First-principles data

With HISS, we obtain for an oxygen vacancy near the a-Al₂O₃/β-Ga₂O₃(2̄01) interface (within non-crystalline Al₂O₃, 1.4 Å from interface no. 1) (remark: one site in one model; a lower structure may be missing; the same calculation in HSE06 missed its lab check) a transition level above valence band of β-Ga2O3 (+2/0) of 4.63 eV.

Calculations on aqueous Zr-O scission with HF₂⁻ as the etching species (Zr(OH)₃-OZr(OH)₃ cluster for ZrO₂) (no extra explicit waters, [etchant] = 1 mol/L, route where the incoming group first coordinates the metal) with r2SCAN-D4/SMD//B3LYP-D4 (remark: this method missed its lab check; the change with temperature is unreliable; the metal has fewer neighbors than in many solids, so may react far more easily than its film; the metal may hold too few waters; with so few waters the barrier may be far off; ωB97M-V's barriers on metals are below measured ones; forms with a further bridge, which can be much lower, were left out) yield a log10 of the Eyring rate per bond in s⁻¹ (80 °C, 1 mol/L of etchant) of 3.6.

With r2SCAN, we obtain for a-SiO₂ of ordinary density, built by bond switching, containing one interstitial La atom (defect charge +1, energetically preferred site of each cell, arithmetic mean over cells) (remark: the glass is a bond-switching model) a Bader charge of La of 2.15 e and a net spin moment of 0.0 μB.

Calculations on the reaction SiI2* → SiI* + I* on Si-terminated NbSi2(10-12) precovered with 15.6 Si per nm² (1.53 nm² cell) with rev-vdW-DF2 (remark: this method missed its lab check on clean surfaces' barriers; the layer has a lower arrangement that the search missed; the surface itself rearranges; the layer is metastable; the clean surface's value is doubtful) yield an energy of the transition state less that on the clean surface, both relative to the gas of -0.11 eV.

Calculations on an O atom (bonded to 2 In and 1 Zn; to 3 In and 1 Zn without the defect; 3.22 Å from the defect) at an O vacancy (charge 0; the missing O was bonded to 2 In and 2 Zn; nearest metals In at 1.5 Å, In at 2.0 Å, Zn at 2.5 Å, Zn at 2.9 Å and Zn at 3.0 Å) in amorphous In-Zn-O with In:Zn = 1:3 with r2SCAN (remark: not checked against measurements; a learned potential made the glass; includes a lasting rearrangement of the glass; with the core hole its sign may differ) yield an initial-state O 1s binding-energy shift (relative to its element's mean in the defect-free film) of -0.61 eV and an initial-state O 1s binding-energy shift (relative to the same atom without the defect) of -0.15 eV.

With RPBE//rev-vdW-DF2, we obtain for the Si₂Cl₆* → 2 SiCl₃* step on the Si-terminated TaSi₂(101̄2) surface at a precoverage of 2.6 N(CH₃)₂ per nm² (supercell area of 1.53 nm²) (remark: a lower path, on which other bonds change too, may exist; only an estimate, as no saddle converged; the reactant is unbound in this method, so this means little) an activation barrier from the adsorbed reactant of 1.95 eV.

Calculations on a single Ag atom adsorbed at the B step edge (triangular microfacet) of Au(111) with transition-state theory on r2SCAN+rVV10 (remark: this method missed its lab check on barriers) yield a rate per path of hopping along the step's foot (25 °C) of 3e+07 s⁻¹, a rate per path of hopping along the step's foot (100 °C) of 2.7e+08 s⁻¹, a rate per path of hopping along the step's foot (250 °C) of 3.2e+09 s⁻¹ and a rate per path of hopping along the step's foot (400 °C) of 1.3e+10 s⁻¹.

With r2SCAN, we obtain for Cd on Ga's site next to P on N's site in wurtzite GaN in P63mc (in its lowest form at each charge) (remark: the pair may not be bound; not checked against measurements) a lowest principal value of the elastic dipole (positive if it expands the crystal) (charge -1, Fermi level at the valence band top) of 26.5 eV, a middle principal value of the elastic dipole (positive if it expands the crystal) (charge -1, Fermi level at the valence band top) of 27.7 eV and a highest principal value of the elastic dipole (positive if it expands the crystal) (charge -1, Fermi level at the valence band top) of 27.7 eV.